Simulation summary

- the reaction CF* → C* + F* on Ru(0001): RPBE//rev-vdW-DF2 Ea from the adsorbed reactant 1.04 eV
- the reaction CH3NH2* → CH3NH* + H* on Ir(111): optB88-vdW//rev-vdW-DF2 (remark: the same calculation in rev-vdW-DF2 missed its lab check) Ea from the adsorbed reactant 1.23 eV, transition-state energy referenced to the vapour-phase reactant -0.29 eV
- the reaction RuO* → Ru* + O* on Ru/Si-terminated CsCl-type RuSi(110): rev-vdW-DF2 (remark: this method missed its lab check) Ea from the adsorbed reactant 0.68 eV
- cyclo[CH(O)CHCHCHCH]_ad → CHCHCHCHCHO_ad on the (110) surface of Mo: rev-vdW-DF2 (remark: this method missed its lab check) Ea from the adsorbed reactant 0.65 eV